Simulation summary

Q: What does HSE06 give for Sc₂HfGa in #123?
A: The calculated band-gap energy is 0.00 eV.